DFT results

crystal & system & method & remark & free-surface segregation energy from a substitutional site in bulk Cu (negative if bound) (solute left where the cleavage finds it) [eV] \\
\hline
Mg solute at the Σ13 (320)/[001] symmetrical tilt grain boundary of fcc Cu & one segregated atom for every 0.69 nm² of boundary & r2SCAN & not checked against measurements & -0.91 \\